{"compound": "LaNbO4", "space_group": "Cmc21", "method": "DFT-PBEsol", "maximum phonon frequency at Γ (simulation cell) [cm^-1]": 791.5}
{"compound": "ordered AgIn0.5Al0.5SSe", "space_group": "C2, monoclinic", "method": "DFT-PBEsol", "maximum phonon frequency at Γ (simulation cell) [cm^-1]": 414.6}